DFT results

compound & symmetry & system & method & remark & result \\
\hline
gaseous FeCp⁺ & - & quintet, cation of: (cyclopentadienyl)iron & ωB97X-D3(BJ) & - & charge on the Fe atom from Hirshfeld population analysis (HPA) 0.76 e; Hirshfeld fragment charge of Cp 0.24 e; Hirshfeld spin population on the Fe atom 3.55; Hirshfeld ρ$_{spin}$(Cp) 0.45 \\
layer of Si adatoms on the (10-15) surface of Ru & - & 1.35 nm² of surface per periodic cell & rev-vdW-DF2 & at best metastable in rev-vdW-DF2 & mean formation energy per adsorbate at 23.6 per nm², against SiH$_4$(g) and H$_2$(g) -0.61 eV \\
fluorinated monoclinic ZrO2(-111), with 18.0 F per nm² & - & etch step *ZrF5 + HCl(g) → *ZrF5-Cl + H (on 1 O) (HCl splitting its H-Cl bond), computational cell spanning 1.33 nm² in the surface plane & r2SCAN+rVV10 & the surface is metastable, as it has a lower form; charges from the smooth valence density & AIM atomic charge of the reacting O at the TS geometry -1.34 e; AIM atomic charge of the reacting Zr at the TS geometry 2.74 e; AIM atomic charge of the reacting Cl at the TS geometry -0.54 e; AIM atomic charge of the reacting H at the TS geometry 0.63 e \\
Mo3Al & Pm-3n & off-center Cl on Mo's site & LAK + defect scattering theory & not checked against measurements & Δρ$_0$/c in the dilute limit 38.8 μΩ cm per at.% \\
organosilica glass (SiCOH) with Si:CH3 = 3:2 (model composition Si$_{27}$C$_{18}$O$_{45}$H$_{54}$) & - & reaction Si-O + HF → Si-F + H-O of one molecule with one Si-O bond, one representative site, d(Si–O) = 1.61 Å, ∠Si–O–Si = 145°, attacked Si bound to 4 O, leaving O to 2 Si & r2SCAN+rVV10 & this method missed its lab check on reaction energies; the glass is a bond-switching model & overall reaction energy from the free gas molecule and guest-free glass to the product (negative if downhill) -0.41 eV \\
Si-I & - & Br$_{\mathrm{i}}$ migration, path: the lowest for long-range travel, charge +1 & r2SCAN & a change of spin could lower the barrier & migration energy barrier 1.56 eV \\
Al1 Ru1 & Pm-3m & Ge-on-Al substitution (Ge$_{\mathrm{Al}}$) & RPBE & not checked against measurements & formation energy above that of the most favorable Ge site, at the Ru-rich extreme where the formation energy of a native defect falls to zero 0.00 eV; formation energy above that of the most favorable Ge site, at the Al-rich extreme where the formation energy of a native defect falls to zero 0.00 eV; relative formation energy of Ge (most stable site = 0) at chemical potentials midway between the two limits 0.00 eV \\
CoCl$_2$ + SiI$_3$ → CoCl + SiClI$_3$ reaction with all species adsorbed on Co/Si-terminated CoSi(100) & - & - & harmonic transition-state theory on r2SCAN+rVV10//rev-vdW-DF2 & the same calculation in rev-vdW-DF2 missed its lab check on barriers; the energy of spin polarization is rev-vdW-DF2's; an adsorbate has partly split; only an estimate, as no saddle converged; the slab's lower magnetic state isn't used; further bonds break past the saddle & base-10 logarithm of the per-site reverse rate constant in s⁻¹ at 300 °C and unit coverages 13.0 \\